{"compound": "V3In", "space_group": "P4/mmm", "method": "HSE06 hybrid DFT", "elastic Debye temperature [K]": 429.5}
{"compound": "FeRh3Ni3", "space_group": "I4mm, #107", "method": "r2SCAN meta-GGA", "net moment [μB/atom]": 1.13}
{"compound": "Ru2Ir9Co", "space_group": "P4/mmm", "system": "at 1.5 GPa", "method": "r2SCAN meta-GGA", "theoretical band gap [eV]": 0.00}
{"compound": "CoMn", "space_group": "P-3m1", "method": "DFT-LDA", "remark": "doubtful: it includes the strain energy of another functional's geometry", "energy of formation [eV/atom]": 0.17}